Task: estimate the DFT (LDA) result for a neutral Zn vacancy in ZnBiInS4 (Imma) (28-atom cell).
Answer: highest spin magnetic moment among all atomic sites 0.000 μB